Calculated properties

InGaZnO$_4$ [P2/m], silicon-aluminum pair (Si$_\text{Ga}$–Al$_\text{Ga}$), Ga and Zn ordered in rows, charge +1 by DFT (r2SCAN) → Bader charge of O (one atom 1.3 Å from the defect's centre) -1.52 e, Bader charge of O (one atom 1.5 Å from the defect's centre) -1.45 e, Bader charge of O (mean over 2 atoms 2.5 Å from the defect's centre) -1.49 e, Bader charge of O (mean over 2 atoms 2.6 Å from the defect's centre) -1.44 e, Bader charge of Zn (mean over 3 atoms 2.8 Å from the defect's centre) 1.34 e, Bader charge of Zn (one atom 2.9 Å from the defect's centre) 1.33 e